Relaxed structures from a DFT study of the reaction N-TiCl3* + NH → N-TiCl2(NH)* + Cl (ligand's substitution by a radical; following N-H* + TiCl4 → N-TiCl3* + HCl; the grafted Ti is bonded to one N and two NH of the surface) on TiN(111), with a full layer of NH in the places of the next N

They can include metastable forms and reference structures, such as a clean host or a free molecule. Learned potentials proposed many of the starting structures, and made any amorphous part.

A slab (Cl2H12N49O12Ti49), relaxed in r2SCAN+rVV10 with the first 48 atoms held:
124
Lattice="10.3475 0 0 -5.1737 8.9612 0 0 0 25" pbc="T T F"
O 1.725 0 6
O 6.898 0 6
O -0.862 1.494 6
O 4.312 1.494 6
O 1.725 2.987 6
O 6.898 2.987 6
O -0.862 4.481 6
O 4.312 4.481 6
O -3.449 5.974 6
O 1.725 5.974 6
O -0.862 7.468 6
O 4.312 7.468 6
Ti 3.449 0 6.95
Ti 8.623 0 6.95
Ti 0.862 1.494 6.95
Ti 6.036 1.494 6.95
Ti -1.725 2.987 6.95
Ti 3.449 2.987 6.95
Ti 0.862 4.481 6.95
Ti 6.036 4.481 6.95
Ti -1.725 5.974 6.95
Ti 3.449 5.974 6.95
Ti -4.312 7.468 6.95
Ti 0.862 7.468 6.95
N 0 0 8.17
N 5.174 0 8.17
N 2.587 1.494 8.17
N 7.761 1.494 8.17
N 0 2.987 8.17
N 5.174 2.987 8.17
N -2.587 4.481 8.17
N 2.587 4.481 8.17
N 0 5.974 8.17
N 5.174 5.974 8.17
N -2.587 7.468 8.17
N 2.587 7.468 8.17
Ti 1.725 0 9.389
Ti 6.898 0 9.389
Ti -0.862 1.494 9.389
Ti 4.312 1.494 9.389
Ti 1.725 2.987 9.389
Ti 6.898 2.987 9.389
Ti -0.862 4.481 9.389
Ti 4.312 4.481 9.389
Ti -3.449 5.974 9.389
Ti 1.725 5.974 9.389
Ti -0.862 7.468 9.389
Ti 4.312 7.468 9.389
N 3.45 0.001 10.61
N 8.623 0.001 10.611
N 0.862 1.495 10.61
N 6.036 1.495 10.609
N -1.725 2.988 10.611
N 3.45 2.988 10.609
N 0.863 4.481 10.611
N 6.037 4.481 10.61
N -1.724 5.974 10.611
N 3.45 5.974 10.61
N -4.311 7.468 10.611
N 0.863 7.468 10.611
Ti 0.001 0.003 11.831
Ti 5.18 0 11.825
Ti 2.583 1.498 11.825
Ti 7.757 1.494 11.828
Ti -0.002 2.987 11.828
Ti 5.176 2.99 11.827
Ti -2.586 4.484 11.832
Ti 2.589 4.478 11.829
Ti 0.002 5.976 11.831
Ti 5.176 5.976 11.832
Ti -2.585 7.47 11.827
Ti 2.589 7.466 11.828
N 1.723 0.002 13.048
N -0.856 1.494 13.048
N 4.314 1.498 13.037
N 6.895 2.986 13.048
N -0.86 4.481 13.047
N 4.313 4.477 13.049
N 1.722 5.98 13.049
N -0.86 7.467 13.048
N 4.311 7.47 13.047
N 6.892 0.007 13.054
N 1.734 2.985 13.055
N 6.894 5.968 13.054
Ti 8.624 0.005 14.29
Ti 0.884 1.493 14.318
Ti 6.031 1.51 14.315
Ti -1.718 2.986 14.276
Ti 3.467 2.991 14.314
Ti 0.866 4.484 14.292
Ti 6.029 4.468 14.314
Ti -1.732 5.966 14.294
Ti 3.445 5.98 14.278
Ti 0.852 7.485 14.317
Ti 6.033 7.459 14.294
Ti -1.726 8.957 14.269
N 2.589 1.485 15.342
N 7.77 1.49 15.335
N -0.002 2.989 15.349
N -2.581 4.481 15.343
N 2.58 4.487 15.335
N 5.171 5.98 15.343
N -2.586 7.468 15.342
N 2.589 7.467 15.349
N -0.008 8.959 15.341
N 5.169 2.977 15.395
N -0.001 5.972 15.352
N 5.173 8.96 15.352
H 5.033 0.212 16.34
H 2.845 1.478 16.34
H -0.001 0.002 16.368
H 7.782 1.56 16.352
H -0.014 2.993 16.365
H 7.787 4.389 16.358
H 2.636 4.532 16.353
H -0.002 5.975 16.368
H 5.082 5.951 16.359
H -2.574 7.492 16.357
H 2.599 7.461 16.365
Ti 5.144 2.929 17.365
N 4.315 1.497 17.829
Cl 7.259 2.921 18.267
Cl 4.082 4.755 18.27
H 3.955 0.875 18.546

A slab (Cl2H12N49O12Ti49), relaxed in r2SCAN+rVV10 with the first 48 atoms held:
124
Lattice="10.3475 0 0 -5.1737 8.9612 0 0 0 25" pbc="T T F"
O 1.725 0 6
O 6.898 0 6
O -0.862 1.494 6
O 4.312 1.494 6
O 1.725 2.987 6
O 6.898 2.987 6
O -0.862 4.481 6
O 4.312 4.481 6
O -3.449 5.974 6
O 1.725 5.974 6
O -0.862 7.468 6
O 4.312 7.468 6
Ti 3.449 0 6.95
Ti 8.623 0 6.95
Ti 0.862 1.494 6.95
Ti 6.036 1.494 6.95
Ti -1.725 2.987 6.95
Ti 3.449 2.987 6.95
Ti 0.862 4.481 6.95
Ti 6.036 4.481 6.95
Ti -1.725 5.974 6.95
Ti 3.449 5.974 6.95
Ti -4.312 7.468 6.95
Ti 0.862 7.468 6.95
N 0 0 8.17
N 5.174 0 8.17
N 2.587 1.494 8.17
N 7.761 1.494 8.17
N 0 2.987 8.17
N 5.174 2.987 8.17
N -2.587 4.481 8.17
N 2.587 4.481 8.17
N 0 5.974 8.17
N 5.174 5.974 8.17
N -2.587 7.468 8.17
N 2.587 7.468 8.17
Ti 1.725 0 9.389
Ti 6.898 0 9.389
Ti -0.862 1.494 9.389
Ti 4.312 1.494 9.389
Ti 1.725 2.987 9.389
Ti 6.898 2.987 9.389
Ti -0.862 4.481 9.389
Ti 4.312 4.481 9.389
Ti -3.449 5.974 9.389
Ti 1.725 5.974 9.389
Ti -0.862 7.468 9.389
Ti 4.312 7.468 9.389
N 3.451 0.002 10.609
N 8.623 0.001 10.611
N 0.863 1.495 10.61
N 6.037 1.494 10.609
N -1.725 2.988 10.612
N 3.451 2.988 10.61
N 0.863 4.481 10.61
N 6.037 4.481 10.61
N -1.725 5.974 10.611
N 3.451 5.974 10.609
N -4.31 7.468 10.612
N 0.863 7.468 10.611
Ti 0.001 0.006 11.829
Ti 5.175 0.002 11.829
Ti 2.586 1.492 11.828
Ti 7.759 1.492 11.831
Ti -0.002 2.989 11.827
Ti 5.18 2.989 11.828
Ti -2.588 4.484 11.832
Ti 2.586 4.485 11.828
Ti 0 5.972 11.829
Ti 5.175 5.975 11.829
Ti -2.581 7.474 11.827
Ti 2.593 7.464 11.826
N 6.894 0.009 13.046
N 4.313 1.493 13.045
N 1.729 2.988 13.043
N 4.313 4.483 13.045
N 6.895 5.966 13.046
N -0.866 7.47 13.049
N 4.308 7.467 13.048
N 1.726 0 13.052
N -0.858 1.496 13.051
N 6.899 2.988 13.053
N -0.859 4.479 13.051
N 1.726 5.975 13.052
Ti 3.444 0.005 14.31
Ti 8.621 0.005 14.289
Ti 0.876 1.491 14.306
Ti 6.026 1.516 14.315
Ti -1.72 2.988 14.297
Ti 3.466 2.989 14.276
Ti 0.875 4.486 14.304
Ti 6.025 4.461 14.315
Ti -1.727 5.971 14.291
Ti 3.444 5.972 14.311
Ti 0.858 7.477 14.28
Ti 6.032 7.461 14.281
N 2.58 1.489 15.34
N 7.77 1.493 15.344
N -2.578 4.483 15.345
N 2.58 4.487 15.341
N -0.003 5.979 15.344
N 5.168 5.982 15.342
N -2.591 7.458 15.349
N 2.582 7.479 15.348
N -0.006 8.956 15.344
N 5.171 8.958 15.344
N 0.01 2.987 15.355
N 5.172 2.988 15.374
H 2.716 1.697 16.339
H 2.709 4.28 16.341
H 5.233 0.009 16.361
H 7.713 1.441 16.361
H 0.009 2.989 16.371
H 7.714 4.535 16.362
H 0.017 5.99 16.36
H 5.231 5.964 16.36
H -2.603 7.459 16.365
H 2.572 7.483 16.365
H 5.175 8.952 16.36
Ti 5.134 2.982 17.353
N 3.49 2.963 17.84
Cl 6.203 1.165 18.276
Cl 6.167 4.816 18.277
H 2.772 2.959 18.557

A slab (Cl2H12N49O12Ti49), relaxed in r2SCAN+rVV10 with the first 48 atoms held:
124
Lattice="10.3475 0 0 -5.1737 8.9612 0 0 0 25" pbc="T T F"
O 1.725 0 6
O 6.898 0 6
O -0.862 1.494 6
O 4.312 1.494 6
O 1.725 2.987 6
O 6.898 2.987 6
O -0.862 4.481 6
O 4.312 4.481 6
O -3.449 5.974 6
O 1.725 5.974 6
O -0.862 7.468 6
O 4.312 7.468 6
Ti 3.449 0 6.95
Ti 8.623 0 6.95
Ti 0.862 1.494 6.95
Ti 6.036 1.494 6.95
Ti -1.725 2.987 6.95
Ti 3.449 2.987 6.95
Ti 0.862 4.481 6.95
Ti 6.036 4.481 6.95
Ti -1.725 5.974 6.95
Ti 3.449 5.974 6.95
Ti -4.312 7.468 6.95
Ti 0.862 7.468 6.95
N 0 0 8.17
N 5.174 0 8.17
N 2.587 1.494 8.17
N 7.761 1.494 8.17
N 0 2.987 8.17
N 5.174 2.987 8.17
N -2.587 4.481 8.17
N 2.587 4.481 8.17
N 0 5.974 8.17
N 5.174 5.974 8.17
N -2.587 7.468 8.17
N 2.587 7.468 8.17
Ti 1.725 0 9.389
Ti 6.898 0 9.389
Ti -0.862 1.494 9.389
Ti 4.312 1.494 9.389
Ti 1.725 2.987 9.389
Ti 6.898 2.987 9.389
Ti -0.862 4.481 9.389
Ti 4.312 4.481 9.389
Ti -3.449 5.974 9.389
Ti 1.725 5.974 9.389
Ti -0.862 7.468 9.389
Ti 4.312 7.468 9.389
N 3.451 0.002 10.609
N 8.623 0.001 10.611
N 0.863 1.495 10.611
N 6.037 1.494 10.61
N -1.725 2.988 10.612
N 3.451 2.988 10.61
N 0.863 4.481 10.611
N 6.037 4.481 10.61
N -1.725 5.975 10.611
N 3.45 5.974 10.609
N -4.311 7.469 10.611
N 0.863 7.468 10.612
Ti 0 0.006 11.83
Ti 5.175 0.002 11.83
Ti 2.586 1.492 11.829
Ti 7.76 1.492 11.832
Ti -0.003 2.989 11.827
Ti 5.179 2.989 11.829
Ti -2.588 4.485 11.832
Ti 2.586 4.485 11.828
Ti 0 5.972 11.83
Ti 5.175 5.976 11.829
Ti -2.58 7.474 11.827
Ti 2.593 7.464 11.826
N 6.895 0.009 13.047
N 4.313 1.493 13.046
N 1.729 2.988 13.043
N 4.313 4.483 13.045
N 6.894 5.967 13.047
N -0.866 7.47 13.049
N 4.308 7.467 13.049
N 1.726 0 13.052
N -0.859 1.496 13.052
N 6.899 2.988 13.053
N -0.859 4.479 13.051
N 1.726 5.975 13.051
Ti 3.444 0.005 14.312
Ti 8.621 0.005 14.292
Ti 0.874 1.491 14.304
Ti 6.026 1.517 14.315
Ti -1.72 2.988 14.297
Ti 3.466 2.987 14.277
Ti 0.876 4.485 14.305
Ti 6.026 4.462 14.315
Ti -1.726 5.971 14.291
Ti 3.444 5.971 14.309
Ti 0.859 7.477 14.28
Ti 6.032 7.461 14.281
N 2.58 1.489 15.341
N 7.77 1.493 15.346
N -2.578 4.483 15.345
N 2.58 4.487 15.339
N -0.002 5.979 15.343
N 5.167 5.981 15.343
N -2.592 7.458 15.349
N 2.582 7.479 15.348
N -0.005 8.954 15.342
N 5.171 8.958 15.345
N 0.01 2.988 15.355
N 5.171 2.989 15.374
H 2.707 1.696 16.341
H 2.715 4.279 16.339
H 5.236 0.017 16.36
H 7.714 1.444 16.363
H 0.008 2.989 16.37
H 7.711 4.536 16.362
H 0.016 5.991 16.359
H 5.23 5.97 16.361
H -2.603 7.457 16.365
H 2.574 7.477 16.364
H -5.16 8.948 16.361
Ti 5.129 3.002 17.353
N 3.484 3.021 17.839
Cl 6.158 1.168 18.279
Cl 6.195 4.82 18.275
H 2.763 3.023 18.553

A slab (Cl2H12N49O12Ti49), relaxed in r2SCAN+rVV10 with the first 48 atoms held:
124
Lattice="10.3475 0 0 -5.1737 8.9612 0 0 0 27.5" pbc="T T F"
O 1.725 0 6
O 6.898 0 6
O -0.862 1.494 6
O 4.312 1.494 6
O 1.725 2.987 6
O 6.898 2.987 6
O -0.862 4.481 6
O 4.312 4.481 6
O -3.449 5.974 6
O 1.725 5.974 6
O -0.862 7.468 6
O 4.312 7.468 6
Ti 3.449 0 6.95
Ti 8.623 0 6.95
Ti 0.862 1.494 6.95
Ti 6.036 1.494 6.95
Ti -1.725 2.987 6.95
Ti 3.449 2.987 6.95
Ti 0.862 4.481 6.95
Ti 6.036 4.481 6.95
Ti -1.725 5.974 6.95
Ti 3.449 5.974 6.95
Ti -4.312 7.468 6.95
Ti 0.862 7.468 6.95
N 0 0 8.17
N 5.174 0 8.17
N 2.587 1.494 8.17
N 7.761 1.494 8.17
N 0 2.987 8.17
N 5.174 2.987 8.17
N -2.587 4.481 8.17
N 2.587 4.481 8.17
N 0 5.974 8.17
N 5.174 5.974 8.17
N -2.587 7.468 8.17
N 2.587 7.468 8.17
Ti 1.725 0 9.389
Ti 6.898 0 9.389
Ti -0.862 1.494 9.389
Ti 4.312 1.494 9.389
Ti 1.725 2.987 9.389
Ti 6.898 2.987 9.389
Ti -0.862 4.481 9.389
Ti 4.312 4.481 9.389
Ti -3.449 5.974 9.389
Ti 1.725 5.974 9.389
Ti -0.862 7.468 9.389
Ti 4.312 7.468 9.389
N 3.451 0.002 10.609
N 8.623 0.001 10.611
N 0.863 1.495 10.611
N 6.037 1.494 10.609
N -1.725 2.988 10.612
N 3.451 2.988 10.61
N 0.863 4.481 10.61
N 6.037 4.481 10.61
N -1.725 5.974 10.611
N 3.451 5.974 10.609
N -4.31 7.468 10.612
N 0.863 7.469 10.611
Ti 0.001 0.006 11.83
Ti 5.175 0.002 11.829
Ti 2.585 1.492 11.828
Ti 7.759 1.493 11.831
Ti -0.002 2.989 11.827
Ti 5.18 2.989 11.828
Ti -2.588 4.484 11.832
Ti 2.586 4.485 11.828
Ti 0.001 5.972 11.83
Ti 5.175 5.975 11.83
Ti -2.581 7.474 11.827
Ti 2.593 7.464 11.826
N 6.894 0.009 13.046
N 4.313 1.493 13.045
N 1.729 2.988 13.044
N 4.313 4.483 13.045
N 6.894 5.967 13.047
N -0.866 7.47 13.049
N 4.308 7.467 13.049
N 1.726 0 13.053
N -0.858 1.497 13.051
N 6.899 2.988 13.053
N -0.859 4.479 13.051
N 1.726 5.975 13.052
Ti 3.444 0.005 14.311
Ti 8.621 0.005 14.289
Ti 0.875 1.491 14.306
Ti 6.026 1.516 14.315
Ti -1.72 2.988 14.297
Ti 3.466 2.988 14.277
Ti 0.875 4.486 14.305
Ti 6.026 4.461 14.315
Ti -1.727 5.971 14.291
Ti 3.444 5.972 14.311
Ti 0.858 7.477 14.28
Ti 6.032 7.462 14.281
N 2.581 1.489 15.34
N 7.77 1.493 15.344
N -2.577 4.483 15.345
N 2.58 4.487 15.341
N -0.003 5.979 15.344
N 5.168 5.982 15.343
N -2.591 7.458 15.349
N 2.582 7.479 15.349
N -0.006 8.956 15.343
N 5.17 8.958 15.345
N 0.01 2.988 15.355
N 5.172 2.988 15.374
H 2.714 1.695 16.34
H 2.711 4.28 16.341
H 5.233 0.01 16.361
H 7.713 1.441 16.361
H 0.009 2.99 16.371
H 7.714 4.536 16.362
H 0.013 5.988 16.36
H 5.231 5.966 16.361
H -2.603 7.458 16.365
H 2.571 7.482 16.365
H 5.173 8.954 16.36
Ti 5.137 2.984 17.353
N 3.493 2.977 17.84
Cl 6.2 1.163 18.273
Cl 6.179 4.814 18.275
H 2.775 2.975 18.557

A slab (Cl2H12N49O12Ti49), relaxed in r2SCAN+rVV10 with the first 48 atoms held:
124
Lattice="10.3475 0 0 -5.1737 8.9612 0 0 0 27.5" pbc="T T F"
O 1.725 0 6
O 6.898 0 6
O -0.862 1.494 6
O 4.312 1.494 6
O 1.725 2.987 6
O 6.898 2.987 6
O -0.862 4.481 6
O 4.312 4.481 6
O -3.449 5.974 6
O 1.725 5.974 6
O -0.862 7.468 6
O 4.312 7.468 6
Ti 3.449 0 6.95
Ti 8.623 0 6.95
Ti 0.862 1.494 6.95
Ti 6.036 1.494 6.95
Ti -1.725 2.987 6.95
Ti 3.449 2.987 6.95
Ti 0.862 4.481 6.95
Ti 6.036 4.481 6.95
Ti -1.725 5.974 6.95
Ti 3.449 5.974 6.95
Ti -4.312 7.468 6.95
Ti 0.862 7.468 6.95
N 0 0 8.17
N 5.174 0 8.17
N 2.587 1.494 8.17
N 7.761 1.494 8.17
N 0 2.987 8.17
N 5.174 2.987 8.17
N -2.587 4.481 8.17
N 2.587 4.481 8.17
N 0 5.974 8.17
N 5.174 5.974 8.17
N -2.587 7.468 8.17
N 2.587 7.468 8.17
Ti 1.725 0 9.389
Ti 6.898 0 9.389
Ti -0.862 1.494 9.389
Ti 4.312 1.494 9.389
Ti 1.725 2.987 9.389
Ti 6.898 2.987 9.389
Ti -0.862 4.481 9.389
Ti 4.312 4.481 9.389
Ti -3.449 5.974 9.389
Ti 1.725 5.974 9.389
Ti -0.862 7.468 9.389
Ti 4.312 7.468 9.389
N 3.451 0.002 10.609
N 8.623 0.001 10.611
N 0.863 1.495 10.611
N 6.037 1.494 10.61
N -1.725 2.988 10.612
N 3.451 2.988 10.61
N 0.863 4.481 10.611
N 6.037 4.481 10.61
N -1.725 5.975 10.611
N 3.45 5.974 10.609
N -4.311 7.469 10.611
N 0.863 7.468 10.612
Ti 0 0.006 11.83
Ti 5.175 0.002 11.83
Ti 2.586 1.492 11.829
Ti 7.76 1.492 11.832
Ti -0.003 2.989 11.827
Ti 5.179 2.989 11.829
Ti -2.588 4.485 11.831
Ti 2.586 4.485 11.828
Ti 0 5.972 11.83
Ti 5.175 5.976 11.829
Ti -2.58 7.474 11.827
Ti 2.593 7.464 11.826
N 6.895 0.009 13.047
N 4.313 1.493 13.046
N 1.729 2.988 13.043
N 4.313 4.483 13.045
N 6.894 5.967 13.047
N -0.866 7.47 13.049
N 4.308 7.467 13.049
N 1.726 0 13.052
N -0.859 1.496 13.052
N 6.899 2.988 13.053
N -0.859 4.479 13.051
N 1.726 5.975 13.052
Ti 3.444 0.005 14.312
Ti 8.621 0.005 14.292
Ti 0.874 1.491 14.304
Ti 6.026 1.517 14.315
Ti -1.72 2.988 14.297
Ti 3.466 2.988 14.277
Ti 0.876 4.485 14.305
Ti 6.026 4.462 14.315
Ti -1.726 5.971 14.291
Ti 3.444 5.971 14.309
Ti 0.859 7.477 14.281
Ti 6.032 7.461 14.28
N 2.58 1.489 15.341
N 7.77 1.493 15.346
N -2.578 4.483 15.344
N 2.58 4.487 15.339
N -0.002 5.979 15.344
N 5.167 5.981 15.343
N -2.592 7.458 15.349
N 2.582 7.479 15.348
N -0.005 8.954 15.342
N 5.171 8.958 15.345
N 0.01 2.988 15.355
N 5.171 2.989 15.374
H 2.706 1.696 16.341
H 2.716 4.279 16.339
H 5.236 0.017 16.36
H 7.714 1.444 16.363
H 0.008 2.989 16.371
H 7.712 4.536 16.361
H 0.014 5.991 16.359
H 5.231 5.97 16.361
H -2.604 7.456 16.365
H 2.574 7.478 16.365
H -5.16 8.948 16.361
Ti 5.13 3.004 17.353
N 3.485 3.025 17.839
Cl 6.157 1.168 18.279
Cl 6.198 4.821 18.274
H 2.765 3.028 18.554
